First-principles data

r²SCAN+rVV10 predicts that C10H18O4Sn2 [P-1, No. 2] has a first-neighbor distance r(H–C) of 1.09 Å, a first-neighbor distance r(C–O) of 1.25 Å and a first-neighbor distance r(Sn–C) of 2.12 Å.
r²SCAN+rVV10 gives BaAg8Te6 [R-3, No. 148] a first-neighbor distance r(Ag–Te) of 2.75 Å and a first-neighbor distance r(Ba–Te) of 3.43 Å.
r2SCAN gives Ba2Ni2Ge2N [C2/m] a first-neighbor distance r(Ni–N) of 1.75 Å, a first-neighbor distance r(Ni–Ge) of 2.38 Å and a first-neighbor distance r(Ba–N) of 2.85 Å.
r2SCAN predicts that MgCd2RuO6 [P21/c] has a first-neighbor distance r(Ru–O) of 1.91 Å, a first-neighbor distance r(Mg–O) of 2.06 Å and a first-neighbor distance r(Cd–O) of 2.24 Å.
r2SCAN predicts that Ni9In2Sb [P4/mmm, No. 123] has a distance between nearest nickel atoms of 2.59 Å, a first-neighbor distance r(Ni–Sb) of 2.59 Å and a first-neighbor distance r(Ni–In) of 2.61 Å.
r2SCAN gives Ti5CrCo6 [Cmmm, No. 65] a first-neighbor distance r(Ti–Co) of 2.54 Å and a first-neighbor distance r(Cr–Co) of 2.59 Å.
r²SCAN+U predicts that Mn3Ti3Sb2O16 [P1] has a first-neighbor distance r(Mn–O) of 1.87 Å, a first-neighbor distance r(Ti–O) of 1.89 Å and a first-neighbor distance r(Sb–O) of 1.93 Å.
r2SCAN gives BiSiF7 [P21] a first-neighbor distance r(Si–F) of 1.67 Å and a first-neighbor distance r(Bi–F) of 2.23 Å.
r²SCAN+rVV10 gives MnTe3 [P21/c] a first-neighbor distance r(Mn–Te) of 2.72 Å.
r2SCAN predicts that Sc2BiN [P4/nmm, No. 129] has a first-neighbor distance r(Sc–N) of 2.05 Å and a first-neighbor distance r(Sc–Bi) of 3.01 Å.
r2SCAN predicts that Ca3ScPt4 [P4/mmm, No. 123] has a first-neighbor distance r(Sc–Pt) of 2.81 Å and a first-neighbor distance r(Ca–Pt) of 2.96 Å.
r²SCAN+rVV10 predicts that K2RhBr2Cl4 [I4/mmm, No. 139] has a first-neighbor distance r(Rh–Cl) of 2.33 Å, a first-neighbor distance r(Rh–Br) of 2.45 Å and a first-neighbor distance r(K–Cl) of 3.42 Å.
r²SCAN+U predicts that Sr8Mn3RuO16 [I4/mmm, No. 139] has a first-neighbor distance r(Ru–O) of 1.92 Å, a first-neighbor distance r(Mn–O) of 1.93 Å and a first-neighbor distance r(Sr–O) of 2.43 Å.
r2SCAN gives Nb3MnB7 [Cmcm] a distance between nearest boron atoms of 1.70 Å, a first-neighbor distance r(Mn–B) of 2.16 Å and a first-neighbor distance r(Nb–B) of 2.38 Å.
r2SCAN predicts that Y2AsO [R-3m, No. 166] has a first-neighbor distance r(Y–O) of 2.55 Å and a first-neighbor distance r(Y–As) of 2.78 Å.
r2SCAN predicts that Zr6AgIn [Pm-3, No. 200] has a distance between nearest zirconium atoms of 2.76 Å, a first-neighbor distance r(Zr–Ag) of 3.12 Å and a first-neighbor distance r(Zr–In) of 3.13 Å.
r2SCAN predicts that CoRh9Pt2 [P4/mmm, No. 123] has a first-neighbor distance r(Co–Rh) of 2.64 Å, a distance between nearest rhodium atoms of 2.64 Å and a first-neighbor distance r(Rh–Pt) of 2.70 Å.
r2SCAN gives Mn3Au11 [C2/m, No. 12] a first-neighbor distance r(Mn–Au) of 2.84 Å and a distance between nearest gold atoms of 2.85 Å.
r²SCAN+U gives Ba3Cu2O4F2 [I4/mmm] a first-neighbor distance r(Cu–O) of 1.98 Å, a first-neighbor distance r(Cu–F) of 2.60 Å and a first-neighbor distance r(Ba–O) of 2.70 Å.
r2SCAN gives NaLi4F6 [Cmcm, No. 63] a first-neighbor distance r(Li–F) of 1.91 Å and a first-neighbor distance r(Na–F) of 2.24 Å.
r²SCAN+rVV10 predicts that Fr2KScCl6 [Fm-3m, No. 225] has a first-neighbor distance r(Sc–Cl) of 2.48 Å, a first-neighbor distance r(K–Cl) of 2.95 Å and a first-neighbor distance r(Fr–Cl) of 3.84 Å.
r2SCAN predicts that BaZn2 [C2/m, No. 12] has a distance between nearest zinc atoms of 2.48 Å and a first-neighbor distance r(Ba–Zn) of 3.46 Å.
r2SCAN predicts that Rb2SrPuO6 [Fm-3m] has a first-neighbor distance r(Pu–O) of 1.96 Å, a first-neighbor distance r(Sr–O) of 2.47 Å and a first-neighbor distance r(Rb–O) of 3.14 Å.
r²SCAN+rVV10 gives WMo2Te2Se2S2 [P3m1, No. 156] a first-neighbor distance r(W–S) of 2.44 Å, a first-neighbor distance r(Mo–Se) of 2.53 Å and a first-neighbor distance r(Mo–Te) of 2.69 Å.